Simulation summary

## Ca2HfZrP4 [P2/m]
MS-PBEl results
V/N: 21.5 A^3/atom

## trigonal Mg2B [P-3m1, #164]
PBEsol results
ΔHf: -0.05 eV atom⁻¹